Calculated properties

| crystal | space group | system | theory | result |
|---|---|---|---|---|
| Y₃Sc₄InN₈ | Cm | neutral Sc vacancy (V_Sc) (site 1 of 4), supercell of 32 atoms | r²SCAN | mean radial displacement of the defect's first coordination shell (positive outward) 0.170 Å; maximum atomic displacement in the host lattice 0.223 Å |
| copper(II) chromate (CuCrO₄) | C2/c | neutral O vacancy (V_O) (site 2 of 2), supercell of 36 atoms | HSE | average DOS within approximately ±0.4 eV of the Fermi level 0.023 states/eV per atom; degree of spin polarisation around EF -100 %; total spin magnetic moment of the cell 4 μ_B; largest on-site spin moment 0.753 μ_B |